Computed values

Formula & Case & Theory & Remark & Result \\
\hline
reaction H$_2$O* + I* → HI* + OH* on Si-terminated CoSi$_2$(111) & - & optB88-vdW//rev-vdW-DF2 & not checked against measurements & reaction energy with each species adsorbed separately 0.60 eV \\
surface reaction CH$_3$C(C)CHC(ads) + O(ads) → CH$_2$C(C)CHC(ads) + OH(ads) on Ru(0001) & - & r2SCAN+rVV10//rev-vdW-DF2 & not checked against measurements & reaction energy with each species adsorbed separately 0.60 eV \\
amorphous Si3N4 with 4.3 NH2 and 4.3 NH per nm² & reaction C5H9O2* + H2O → tBuCOOH + OH* at a full inhibitor layer of pivalic acid (bound by tBuCOOH + NH2* → C5H9O2* + NH3; 3.4 per nm²), 1.16 nm² cell & ωB97M-V//r2SCAN+rVV10 & r2SCAN+rVV10 missed its lab check on layers' densities and losses; its edge-sharing tetrahedra may be unusually reactive; one patch of a glass that a learned potential made; the slab has a lower form & energy of the adsorbed products relative to the separated reactants -0.82 eV; reaction energy to the fully separated products, referenced to the separated reactants 0.18 eV; product desorption energy 1.00 eV \\
reaction Me-amd* → CH3CNCH3* + CH3N* on Si-terminated MnP-type RhSi(011) (axes b < a < c) & Me-amd: N,N'-dimethylacetamidinate & r2SCAN+rVV10//rev-vdW-DF2 & not checked against measurements & reaction energy with each species adsorbed separately 0.99 eV \\
Rh(111) + 1.0 F nm⁻² (terrace) & etch step *RhF2 + *F → RhF3(g) (the Rh is an adatom, and takes F from the terrace), periodic surface cell, 0.99 nm² in area & RPBE//r2SCAN+rVV10 & not checked against measurements; its electronic state is in doubt; r2SCAN+rVV10's magnetism here may be an artefact & reaction energy excluding product desorption 0.41 eV; reaction energy to the most stable adsorbed product state found -0.12 eV \\
surface reaction CH$_3$CHC(C)O_ads → CH$_2$CHC(C)O_ads + H_ads on single-crystal Mo(321) & - & r2SCAN+rVV10//rev-vdW-DF2 & not checked against measurements & reaction energy with each species adsorbed separately -0.86 eV \\
otherwise H-covered Ge(001)-2×1, strained by +1.5% in its plane & reaction Cl* + H* → HCl(g) (recombinative desorption) with one atom from each of two neighbouring top atoms that aren't dimerised (GeH-Cl and GeH-H), 2.64 nm² cell & HSE06-D3(BJ)//r2SCAN+rVV10 with a ωB97M-V cluster correction & not checked against measurements & reaction energy to the separated products 0.62 eV; surface reaction energy excluding product desorption 0.47 eV; E$_{des}$ of the gaseous product 0.16 eV \\
dissociation of adsorbed SiH$_3$I into SiH$_2$I* and H* on Si-terminated NiSi$_2$(111) & - & r2SCAN+rVV10//rev-vdW-DF2 & not checked against measurements & reaction energy with each species adsorbed separately -1.02 eV \\
Si(100)-(2×1) passivated with one F per dimer atom (two per dimer) & etch step H(g) → H (on its neighbour Si), with the surface's Si-Si parted (the first reaction of H• near the Si-Si back bond of (*Si)2(*SiF)SiF), periodic surface cell, 1.18 nm² in area & HSE06-D3(BJ)//r2SCAN+rVV10 & not checked against measurements & reaction energy ΔE$_r$ from the isolated reactants to the product -0.93 eV \\
reaction ScI3* + H* → ScI2* + HI* on Sc/Si-terminated ScSi(010) (axes c < a < b) & - & rev-vdW-DF2 & this method puts whole depositions too far uphill & reaction energy with each species adsorbed separately 2.87 eV \\
reaction cyclo[CH(SiCl)CHCHCHCH]* → (Cp)* + SiCl* on Si/Ti-terminated C54-TiSi2(131) (axes a < b < c) & - & rev-vdW-DF2 & not checked against measurements & reaction energy with each species adsorbed separately -0.97 eV \\
Si$_{28}$B$_6$P$_4$O$_{75}$ model of BPSG with three B and two P for every 14 Si & reaction Si-O + H2 → Si-H + H-O of one molecule with one Si-O bond, minimum encountered when sampling such bonds & r2SCAN on r2SCAN+rVV10 geometries & the same calculation in r2SCAN+rVV10 missed its lab check on reaction energies; the glass is a bond-switching model; includes a lasting rearrangement of the glass & overall reaction energy from the free gas molecule and guest-free glass to the product (negative if downhill) 0.61 eV \\
Si(001)-2×1:H with one Sn substituent at the partner site of the first atom's dimer & reaction H* + H* → H2(g) (recombinative desorption) at neighbouring atoms of two dimers in one row (Si-H and Si-H), slab model with a 2.36 nm² lateral cell & HSE06-D3(BJ)//r2SCAN+rVV10 & not checked against measurements & reaction energy to the separated products 2.34 eV; surface reaction energy excluding product desorption 2.26 eV; E$_{des}$ of the gaseous product 0.08 eV \\
the reaction Ir(C2H4)(Cp)* → Ir(Cp)* + C2H4* on Ir(111) & - & rev-vdW-DF2 & this method puts whole depositions too far uphill & reaction energy with each species adsorbed separately -0.29 eV \\
reaction MoBr* → Mo* + Br* on Si-terminated tetragonal MoSi2(112) precovered with 7.3 Si per nm² & slab area 1.24 × 10⁻¹⁴ cm² per cell & optB88-vdW//rev-vdW-DF2 & this method puts whole depositions too far uphill; the surface itself rearranges; the layer rearranges into a lower form than its reference; the search may have missed a lower arrangement of the layer & reaction energy with each species adsorbed separately 0.20 eV \\
a-SiO$_2$ with a surface OH coverage of 4.1 per nm² & reaction O-[C3H9Si]* + HfCp(OMe)3 → O-Hf(C5H5)(OMe)2* + [C3H9Si]OMe (HfCp(OMe)3 = (cyclopentadienyl)trimethoxohafnium) at a full inhibitor layer of (dimethylamino)trimethylsilane (bound by SiMe3(NMe2) + H* → SiC3H9* + C2H7N; 2.8 per nm²), less one molecule per cell,, 1.45 nm² of surface per supercell & optB88-vdW//r2SCAN+rVV10 & not checked against measurements; one patch of a glass that a learned potential made; the slab has a lower form & energy of the adsorbed products relative to the separated reactants -0.22 eV \\
Al(CH$_3$)$_2$Cl* dissociation to Al(CH$_3$)$_2$* + Cl* on the IrAl(110) surface exposing both Al and Ir & - & optB88-vdW//rev-vdW-DF2 & this method puts whole depositions too far uphill & reaction energy with each species adsorbed separately 0.35 eV \\
clean W(110) surface & reaction Al(iBu)3 → Al(iBu)2* + iBu* (Al(iBu)3 = triisobutylaluminium), 1.48 nm² of surface per supercell & optB88-vdW//r2SCAN+rVV10 & not checked against measurements & energy of the adsorbed products relative to the separated reactants -3.11 eV \\
dissociation of adsorbed N(CH$_3$)$_2$ into CH$_3$NCH$_2$* and H* on Si-terminated TaSi$_2$(10-12) & - & r2SCAN+rVV10//rev-vdW-DF2 & not checked against measurements & reaction energy with each species adsorbed separately 0.21 eV \\
a-HfO$_2$ with a surface OH coverage of 6.7 per nm² & reaction O-H* + HfCp(NMe2)3 → O-Hf(C5H5)(NMe2)2* + HNMe2 (HfCp(NMe2)3 = (cyclopentadienyl)tris(dimethylamido)hafnium) at a full inhibitor layer of 3-hexyne (bound by hexyne + H* → C6H11*; 2.5 per nm²), 1.19 nm² of surface per supercell & optB88-vdW//r2SCAN+rVV10 & not checked against measurements; a surface atom is drawn up, over an unknown barrier; one patch of a glass that a learned potential made & energy of the adsorbed products relative to the separated reactants 0.21 eV; reaction energy to the fully separated products, referenced to the separated reactants -0.16 eV \\
breakup of adsorbed Al(CH$_3$CH(CH$_2$)CH$_3$)F into surface-bound AlF and CH$_3$CH(CH$_2$)CH$_3$ fragments on the Al/Ni-terminated (110) face of NiAl & - & r2SCAN+rVV10//rev-vdW-DF2 & this method puts whole depositions too far uphill & reaction energy with each species adsorbed separately 0.71 eV \\
Nb(110) + 3.3 Cl nm⁻² (terrace) & etch step *NbCl + *Cl → NbCl2(g) (the Nb is an adatom, and takes Cl from the terrace), periodic surface cell, 1.23 nm² in area & RPBE//r2SCAN+rVV10 & not checked against measurements; its electronic state is in doubt & reaction energy excluding product desorption 0.25 eV; reaction energy to the most stable adsorbed product state found -0.02 eV \\
non-crystalline Al$_2$O$_3$ & reaction Al-O + NH3 → Al-NH2 + H-O of one molecule with one Al-O bond, minimum encountered when sampling such bonds & r2SCAN on r2SCAN+rVV10 geometries & the same calculation in r2SCAN+rVV10 missed its lab check on reaction energies; a learned potential made the glass; the search is unsure in glasses with a metal; the attacked bond doesn't fully break & overall reaction energy from the free gas molecule and guest-free glass to the product (negative if downhill) 0.03 eV \\
OSG network (SiCOH) of composition Si$_{22}$C$_{22}$O$_{33}$H$_{66}$ with as many CH3 groups as silicon atoms & reaction Si-CH3 + HF → Si-F + CH4 of one molecule with one Si-CH3 bond, at one 1.85 Å Si–C linkage selected for a low-energy final state, target Si bonded to 3 O and 1 C, leaving C to 3 H and 1 Si, with Si–C–X angles of 110°, 110° and 113° & PBE0-D3(BJ) on r2SCAN+rVV10 geometries & the same calculation in r2SCAN+rVV10 missed its lab check on reaction energies; the glass is a bond-switching model & overall reaction energy from the separated molecule and glass to the reacted glass and gaseous by-product (negative if exothermic) -1.55 eV \\